Calculated properties

Crystal  Space group  Functional  Magnetisation [T]  Spin polarisation at Fermi level [%]
Ni₂SrBa₃  C2/m, #12  r2SCAN+rVV10  0.001  -2
TlCuMnTeSe2  P21/m  DFT-r2SCAN  0.25  48
MgFe3P2  C2/m  DFT-r2SCAN  0.013  -7
Na3Cr2ZrSe6  C2/m  DFT-r2SCAN  0.31  100